Calculated properties

Within r2SCAN+rVV10, the etch step (*Ge)2(*GeF)GeF + Br2(g) → (*Ge)2GeBrF + *GeBrF (Br2 breaking the Ge-Ge dimer bond) on F-Ge(100) surface (2×1, 1 F on each dimer atom) (1.28 nm² slab model) is found to have a shorter of the two new Ge-Br bond lengths in the product of 2.27 angstrom and a r(Ge-Br), longer new bond, product of 2.28 angstrom.